DFT results

ordered In₀.₅Al₀.₅P₀.₅Sb₀.₅ (P2₁/m, no. 11), -1% (001) biaxial strain / DFT-HSE06 / calculated energy band gap: 0.0 eV
WPd₂Pt (I4/mmm, no. 139), +3% (001) biaxial strain / MS-B86bl / calculated energy band gap: 0.0 eV
Al5As3Se3 (Pmm2), at 2 GPa / DFT-HSE06 / cell volume per atom: 23 Å3/atom
BaSr₂Mg₃O₆ (C2, no. 5), under +3% shear between [100] and [010] / vdW-DF2 / calculated E_g^dir: 3.364 eV